Computed values

Crystal, Symmetry, Case, experiment, Theory, Remark, Result
NbNi₃Si₄, "R3, #146", -, -, PBEsol, -, lowest zone-center optical phonon frequency (negative if imaginary) 121.4 cm^-1
HfZrIn, "P4/nmm, #129", -, -, HSE06, without LO-TO splitting, highest Γ-point phonon frequency 179 cm^-1
GdInAl₃, "I4mm, #107", -, -, HSE06, not the ground state, formation energy -0.21 eV per atom
TiMoNiAl, "F4̄3m, #216", -, -, PET-OMat-S (machine-learned potential), -, atomic volume 14.2 Å³ per atom
Ba₂Te₂SeS, "P1, #1", +1.2% equibiaxial strain in (001), -, DSH+SOC, -, theoretical minimum direct energy gap 1.793 eV
low quartz (silicon dioxide), -, at 4.5 GPa, "SiO2 (quartz, P3121) at ambient pressure: band gap 9.0 eV (approximate)", M06-SX, -, theoretical band gap 8.68 eV
calcium metagermanate perovskite, "Pnma, #62", -, "static permittivity 25 (perovskite, approximate, decompressed high-pressure phase, infrared reflectivity)", r2SCAN+D3(BJ), -, static ε_r 17.4
BaAgBiS₃, "P2₁/m, #11", -, -, HSE06, -, theoretical band gap 1.86 eV
TlGeSbI₆, "P312, #149", -, -, PET-OMat-S (machine-learned potential), -, bulk modulus B 12 GPa
tetragonal scheelite BVO, -, -1% equibiaxial strain in (001), "unstrained BiVO4 (monoclinic scheelite): static permittivity 68 (ceramic, at microwave frequency)", PBEsol, -, static ε_r 46.7
Hf2TiCN, R3m, -, -, optB86b-vdW, doubtful: it includes the strain energy of another functional's geometry, formation energy -1.24 eV per atom
nickel phosphorus triselenide, "C2/m, #12", -, -, rVV10, not the ground state; without LO-TO splitting, highest Γ-point phonon frequency 433 cm^-1